{"formula": "W2VCo2Si4 (tungsten vanadium cobalt silicide)", "sg": "P3m1", "xc": "PET-OMat-S (machine-learned potential)", "formation energy from the elements [eV/atom]": -0.05}